Computed values

the reaction SiBr2Cl2* → SiBr2Cl* + Cl* on Si-terminated TaSi2(10-12)
functional: r2SCAN+rVV10//rev-vdW-DF2
remark: not checked against measurements
reaction energy E_rxn, non-interacting separate adsorbates: -1.18 eV

bimolecular surface reaction of AlH₃F and WOF₃ adsorbates to WHOF₃ and AlH₂F adsorbates on the (110) face of tungsten
functional: optB88-vdW//rev-vdW-DF2
remark: this method puts whole depositions too far uphill
reaction energy E_rxn, non-interacting separate adsorbates: 0.78 eV

*CH₃CHCHC(CH₃)O → *CH₃CCHC(CH₃)O + *H over Mo(110)
functional: RPBE//rev-vdW-DF2
remark: not checked against measurements
reaction energy E_rxn, non-interacting separate adsorbates: -0.73 eV

a-HfO₂ (6.7 OH/nm²), reaction O-H* + HfCp2Cl2 → O-Hf(C5H5)2Cl* + HCl (HfCp2Cl2 = dichlorobis(cyclopentadienyl)hafnium) at a full inhibitor layer of acetic acid (bound by AcOH + OH* → C2H3O2* + H2O; 6.7 per nm²), less one molecule per cell,, in-plane cell area 1.19 nm²
functional: HSE06-D3(BJ)//r2SCAN+rVV10
remark: not checked against measurements; a surface atom is drawn up, over an unknown barrier; one patch of a glass that a learned potential made
adsorbed-product state energy with respect to the isolated reactants: 0.16 eV
overall reaction energy, separated reactants to separated products: 0.45 eV

the reaction CNH* → NH* + C* on Si/Ti-terminated C54-TiSi2(131) (axes a < b < c)
functional: RPBE//rev-vdW-DF2
remark: not checked against measurements; the surface itself rearranges
reaction energy E_rxn, non-interacting separate adsorbates: -0.66 eV

α-cristobalite SiO₂(101) with a single-silanol surface concentration of 4.9 × 10¹⁴ cm⁻², reaction O-GaMe2* + H → O-GaMe(CH2)* + H2 (hydrogen abstraction by a radical; following O-H* + GaMe3 → O-GaMe2* + CH4; the grafted Ga is bonded to one O and one OH of the surface), A_cell = 1.63 nm²
functional: r2SCAN+rVV10
remark: not checked against measurements
overall reaction energy ΔE (isolated reactants → isolated products): -0.15 eV
relative energy of the adsorbed product state before desorption (separated reactants = 0): -0.23 eV
volatile by-product desorption energy: 0.07 eV

otherwise H-covered 4H-SiC(0001), reaction SiHCl(g) → SiHCl* (addition to dangling bonds; one Si atom bonds to the bare site) at a bare Si atom, H adsorbed on a neighbouring Si atom, 0.98 nm² slab cell
functional: r2SCAN+rVV10
remark: not checked against measurements
E(product) − E(separated reactants): -2.29 eV

dissociation of CH₂OH* into CHOH* and H* on Si-terminated hexagonal MoSi₂(101̄1)
functional: rev-vdW-DF2
remark: not checked against measurements; the surface itself rearranges
reaction energy E_rxn, non-interacting separate adsorbates: 0.09 eV

reaction Al(Me-amd)(CH3)* → Al(Me-amd)* + CH3* on Al-terminated θ-CuAl2(001), Me-amd: N,N'-dimethylacetamidinate
functional: r2SCAN+rVV10//rev-vdW-DF2
remark: this method puts whole depositions too far uphill
reaction energy E_rxn, non-interacting separate adsorbates: 0.47 eV

the reaction cyclo[C(C)CCHCHCHCH]* + O* → cyclo[C(C)CCCHCHCH]* + OH* on Ru(10-15)
functional: rev-vdW-DF2
remark: not checked against measurements
reaction energy E_rxn, non-interacting separate adsorbates: 0.76 eV

reaction SiFI* → SiI* + F* on Si-terminated ZrSi2(021) (axes c < a < b)
functional: optB88-vdW//rev-vdW-DF2
remark: not checked against measurements
reaction energy E_rxn, non-interacting separate adsorbates: -0.32 eV

the reaction SiIN(C(CH3)(NCH3))(CH3)* → Me-amd* + SiI* on Si-terminated CoSi2(111), Me-amd: N,N'-dimethylacetamidinate
functional: rev-vdW-DF2
remark: not checked against measurements
reaction energy E_rxn, non-interacting separate adsorbates: 0.20 eV

H atom transfer from adsorbed SiH₃F to the Si-terminated (112) surface of tetragonal WSi₂, leaving SiH₂F*
functional: r2SCAN+rVV10//rev-vdW-DF2
remark: not checked against measurements
reaction energy E_rxn, non-interacting separate adsorbates: -1.29 eV

Ta(CH₃O)₂(NH)* → Ta(CH₃O)₂* + NH* on TaN(101̄1) (ε phase, N-term.)
functional: RPBE//rev-vdW-DF2
remark: this method puts whole depositions too far uphill
reaction energy E_rxn, non-interacting separate adsorbates: 0.31 eV

reaction Al(C2H5)(Cp)* → Al(C2H5)* + (Cp)* on Al/Ni-terminated NiAl(110)
functional: optB88-vdW//rev-vdW-DF2
remark: this method puts whole depositions too far uphill
reaction energy E_rxn, non-interacting separate adsorbates: 0.08 eV

bare TiN(100), reaction Mo(cht)(CO)3 → MoC10H8O3* (in which its C bonds to the surface's N; Mo(cht)(CO)3 = tricarbonyl(cycloheptatriene)molybdenum), 1.16 nm² cell
functional: RPBE//r2SCAN+rVV10
remark: not checked against measurements
adsorbed-product state energy with respect to the isolated reactants: 0.91 eV

a-TiO₂ (4.1 OH/nm²), reaction O-[C5H13O2Si]* + MoO2Cl2 → O-MoOCl2(O[C5H13O2Si])* at a full inhibitor layer of trimethoxy(propyl)silane (bound by Si(nPr)(OMe)3 + H* → SiC5H13O2* + CH4O; 2.0 per nm²), in-plane cell area 1.46 nm²
functional: r2SCAN+rVV10
remark: not checked against measurements; one patch of a glass that a learned potential made
adsorbed-product state energy with respect to the isolated reactants: -0.55 eV

the reaction AlCpI* → AlI* + (Cp)* on Al-terminated Al3Ti(110)
functional: rev-vdW-DF2
remark: this method puts whole depositions too far uphill
reaction energy E_rxn, non-interacting separate adsorbates: 0.39 eV

CHCCCH₂CHC* → CCHCH₂CC* + CH* on Ir(111)
functional: optB88-vdW//rev-vdW-DF2
remark: not checked against measurements
reaction energy E_rxn, non-interacting separate adsorbates: -0.11 eV

the reaction CH3OH* → CH3* + OH* on Rh(211)
functional: RPBE//rev-vdW-DF2
remark: not checked against measurements
reaction energy E_rxn, non-interacting separate adsorbates: -0.79 eV

formation of MoNF₄* and H* from Mo(NH)F₄* on the Mo/N-terminated β-Mo₂N(001) slab
functional: RPBE//rev-vdW-DF2
remark: this method puts whole depositions too far uphill
reaction energy E_rxn, non-interacting separate adsorbates: 0.18 eV

otherwise H-passivated Si(001)-2×1 surface, reaction Ge2H5* → GeH* + GeH4(g) (elimination from an adsorbed fragment; the group's GeH3 leaves with one of its own H atoms) at the two atoms of one dimer (Ge-Ge2H5 and Ge-H), in-plane supercell area 2.36 nm²
functional: rev-vdW-DF2//r2SCAN+rVV10
remark: not checked against measurements
reaction energy ΔE_r to the isolated products: 1.38 eV
reaction energy to the adsorbed products, before desorption: 1.17 eV
energy of desorption of the gaseous product: 0.21 eV

amorphous Al2O3 with 7.2 OH per nm², etch step *Al + *OH + HBr(g) → *Al-Br + H2O(g) (HBr turning OH into H2O), 1.11 nm² cell
functional: RPBE//r2SCAN+rVV10
remark: not checked against measurements; one patch of a glass that a learned potential made; other bonds change too; the surface is metastable, as it has a lower form
overall reaction energy, separated reactants to separated products: -0.12 eV
reaction energy with products still adsorbed, relative to the separated reactants: -0.13 eV

otherwise H-covered Si(001)-2×1 with unrebonded SB steps, reaction SiH2Cl* + H* → SiH2* + HCl(g) (elimination from an adsorbed fragment; the group's Cl leaves with the other site's H) at two neighbouring atoms of a step's edge (Si-SiH2Cl and Si-H), 4.73 nm² cell
functional: rev-vdW-DF2//r2SCAN+rVV10
remark: not checked against measurements; the path's product lies well above the lowest
reaction energy ΔE_r to the isolated products: 3.01 eV
reaction energy to the adsorbed products, before desorption: 2.60 eV
energy of desorption of the gaseous product: 0.41 eV

*CH₂OH → *CHOH + *H over Cu(111)
functional: RPBE//rev-vdW-DF2
remark: not checked against measurements
reaction energy E_rxn, non-interacting separate adsorbates: 0.39 eV

SiI₂OC(CH₃)(CHC(CH₃)(O))_ad → acac_ad + SiI₂_ad on RuSi(110) (CsCl prototype, Ru/Si termination), acac: acetylacetonate
functional: r2SCAN+rVV10//rev-vdW-DF2
remark: not checked against measurements
reaction energy E_rxn, non-interacting separate adsorbates: 1.01 eV

native oxide of tungsten, modeled as amorphous WO₃ with 4.1 OH per nm², reaction MoCl5 → MoCl4* + Cl* at a full inhibitor layer of (dimethylamino)trimethylsilane (bound by SiMe3(NMe2) + H* → SiC3H9* + C2H7N; 2.7 per nm²), less one molecule per cell,, in-plane cell area 1.46 nm²
functional: r2SCAN+rVV10
remark: not checked against measurements; one patch of a glass that a learned potential made
adsorbed-product state energy with respect to the isolated reactants: -1.01 eV

amorphous Ta2O5 with 4.7 OH per nm², carrying the product of O-H* + MoF6 → O-MoF5* + HF, reaction MoF5* + H2 → MoHF4* + HF, 1.27 nm² cell
functional: rev-vdW-DF2//r2SCAN+rVV10
remark: not checked against measurements; one patch of a glass that a learned potential made; the gaseous product is hardly bound there; the precursor's own reaction is doubtful; the slab has a lower form
adsorbed-product state energy with respect to the isolated reactants: 1.10 eV

cyclo[C(CH)CCHCHCH]_ad → CHCCHCHCHC_ad on the (111) surface of Pt
functional: r2SCAN+rVV10//rev-vdW-DF2
remark: not checked against measurements
reaction energy E_rxn, non-interacting separate adsorbates: -0.51 eV

reaction TiCpCl* → TiCl* + (Cp)* on Si-terminated TiSi(210) (axes b < c < a)
functional: r2SCAN+rVV10//rev-vdW-DF2
remark: this method puts whole depositions too far uphill
reaction energy E_rxn, non-interacting separate adsorbates: 1.45 eV

F-terminated wurtzite ZnO(101̄0) with 11.9 F/nm², ligand transfer F* + GaCl3 → Cl* + GaFCl2, which hands Cl to a top Zn atom (originally bonded to 4 F and 1 O), 1.34 nm² slab cell
functional: rev-vdW-DF2//r2SCAN+rVV10
remark: not checked against measurements; a surface atom is also pulled from its site; other bonds change too; the product has a lower form; the surface is metastable, as it has a lower form
overall reaction energy, separated reactants to separated products: 1.08 eV
ΔE_des of the gaseous product: 2.08 eV

fragmentation of surface-bound CH₂CCHCCH into CH₂CCHC and CH adsorbates on NiSi(010) (Ni and Si in the terminating layer, unit cell edges b < a < c)
functional: rev-vdW-DF2
remark: not checked against measurements
reaction energy E_rxn, non-interacting separate adsorbates: 0.19 eV